First-principles data

crystal & theory & remark & result \\
\hline
P63/mmc Ru(0001) on I4/mmm Pa(110) & r²SCAN+rVV10 & - & work of separation 5.36 J/m²; shortest distance across 2.48 Å; contact potential 1.34 eV \\
rhombohedral Sb₂TeSe₂(0001) with a cubic Dy₂O₃(110) overlayer & r²SCAN+rVV10 & - & work of separation 0.439 J/m²; shortest distance across 2.74 Å; interface dipole -0.232 eV \\
Im-3m Na(110) on I4/mcm CuAl2(110) & r²SCAN+rVV10 & - & work of separation 1.23 J/m²; shortest distance across 2.79 Å; contact potential -1.52 eV \\
P-6m2 WN(10-12) on Fd-3m Co3O4(100) & r²SCAN+rVV10 & this method failed a lab check: work of separation & work of separation 5.07 J/m² \\
cubic ZrRu(111) with a hexagonal Ti(0001) overlayer & r²SCAN+rVV10 & - & work of separation 4.89 J/m²; shortest distance across 2.30 Å; contact potential 0.445 eV \\
olivine-type Ca₂GeO₄(100) with a fcc Cu(111) overlayer & r²SCAN+rVV10 & this method failed a lab check: work of separation & work of separation 0.708 J/m² \\
P4/mmm FePt(100) on I-42d CuGaS2(110) & r²SCAN+rVV10 & this method failed a lab check: work of separation & work of separation 1.71 J/m² \\
cubic BaS(100) with a hexagonal Mo₂GaC(101̄0) overlayer & r²SCAN+rVV10 & this method failed a lab check: work of separation & work of separation 0.625 J/m² \\
tetragonal FePt(001) with a hexagonal Mg(0001) overlayer, coincidence cell 4 & r²SCAN+rVV10 & - & work of separation 3.62 J/m²; shortest distance across 2.59 Å; contact potential -1.35 eV \\
tetragonal InGaP₂(100) [zincblende (110)] with a rhombohedral GaF₃(101̄4) overlayer & r²SCAN+rVV10 & - & work of separation 0.876 J/m²; shortest distance across 2.00 Å; interface dipole 1.94 eV \\
Co(0001) coating on In₂O₃(011̄2) (corundum structure) & r²SCAN+rVV10 & this method failed a lab check: a work of adhesion's change between two substrates & work of separation 2.04 J/m²; work of adhesion (at most twice the metal's surface energy) 2.04 J/m²; contact angle 102 degrees \\
hexagonal Ru(101̄0) with a hexagonal WC(101̄0) overlayer & r²SCAN+rVV10 & - & work of separation 5.42 J/m²; shortest distance across 1.90 Å; contact potential 0.848 eV \\
P63/mmc Ru(10-10) on C2/m MgMoO4(110) & r²SCAN+rVV10 & this method failed a lab check: work of separation & work of separation 1.28 J/m² \\
hexagonal Li₃As(101̄1) with an α-Mg₃Sb₂(101̄1) overlayer & r²SCAN+rVV10 & - & work of separation 1.01 J/m²; shortest distance across 2.59 Å; interface dipole 1.06 eV \\
Fm-3m VN(100) on C2/c Ta2O5(100) & r²SCAN+rVV10 & this method failed a lab check: work of separation & work of separation 1.42 J/m² \\
cubic LiBr(110) with a tetragonal MgF₂(100) overlayer, coincidence cell 2 & r²SCAN+rVV10 & - & work of separation 0.493 J/m²; shortest distance across 1.85 Å; interface dipole 0.312 eV \\
hexagonal Si₃N₄(101̄0) with an orthorhombic SrRuO₃(100) overlayer & r²SCAN+rVV10 & this method failed a lab check: work of separation & work of separation 2.12 J/m² \\
hexagonal Ta₄AlC₃(0001) with a body-centered tetragonal In(101) overlayer & r²SCAN+rVV10 & - & work of separation 3.07 J/m²; shortest distance across 2.96 Å; contact potential -0.950 eV \\
orthorhombic Sb₂Se₃(100) with a rhombohedral NaInSe₂(101̄4) overlayer, coincidence cell 2 & r²SCAN+rVV10 & - & work of separation 0.294 J/m²; shortest distance across 2.92 Å; interface dipole 0.0355 eV \\
hexagonal PtSn(101̄1) with a hexagonal NbSe₂(0001) overlayer, coincidence cell 2 & r²SCAN+rVV10 & - & work of separation 1.28 J/m²; shortest distance across 2.49 Å; contact potential 0.916 eV \\
hexagonal GaN(101̄0) with a tetragonal Ca₄Sb₂O(001) overlayer & r²SCAN+rVV10 & - & work of separation 1.03 J/m²; shortest distance across 2.33 Å; interface dipole -0.643 eV \\
Al3Sc(111) on LaAlO3(10−10) (rhombohedral perovskite structure) & r²SCAN+rVV10 & this method failed a lab check: a work of adhesion's change between two substrates & work of separation 1.04 J/m²; work of adhesion (at most twice the metal's surface energy) 1.04 J/m²; contact angle 108 degrees \\
rhombohedral Ti₅Al₂C₃(0001) with a tetragonal Sn(100) overlayer, coincidence cell 2 & r²SCAN+rVV10 & - & work of separation 3.37 J/m²; shortest distance across 2.81 Å; contact potential -0.637 eV \\
δ-ZnCl₂(010) with a marcasite-type CuSe₂(101) overlayer & r²SCAN+rVV10 & this method failed a lab check: work of separation & work of separation 0.532 J/m² \\
tetragonal SnO₂(100) with an orthorhombic LiC(011) overlayer, coincidence cell 3 & r²SCAN+rVV10 & - & work of separation 1.19 J/m²; shortest distance across 1.74 Å; interface dipole -2.72 eV \\
tetragonal Zr₃GeO₈(001) with an orthorhombic Sr₂Ge(100) overlayer & r²SCAN+rVV10 & - & work of separation 1.00 J/m²; shortest distance across 2.40 Å; interface dipole -1.33 eV \\
P4/mmm Sr2Nb5O9(001) on P63/mmc Ti(0001) & r²SCAN+rVV10 & - & work of separation 2.97 J/m²; shortest distance across 2.01 Å; contact potential -1.50 eV \\
cubic Ca₃SnO(110) with a cubic Ca₃BiN(110) overlayer & r²SCAN+rVV10 & - & work of separation 2.25 J/m²; shortest distance across 2.38 Å; interface dipole -0.598 eV \\
P63/mmc Dy(0001) on Fm-3m TaN(100), fit 2 & r²SCAN+rVV10 & - & work of separation 3.06 J/m²; shortest distance across 2.28 Å; contact potential 0.408 eV \\
tetragonal Pr₂O₂Te(101) with a tetragonal PrOCl(001) overlayer & r²SCAN+rVV10 & - & work of separation 0.357 J/m²; shortest distance across 3.00 Å; interface dipole -0.0221 eV \\
tetragonal PdS(001) with a tetragonal TeO₂(101) overlayer & r²SCAN+rVV10 & - & work of separation 0.730 J/m²; shortest distance across 2.09 Å; interface dipole -1.03 eV \\
tetragonal MoO₂(100) with a cubic YPd₃(100) overlayer, coincidence cell 2 & r²SCAN+rVV10 & - & work of separation 1.95 J/m²; shortest distance across 2.08 Å; contact potential -2.56 eV \\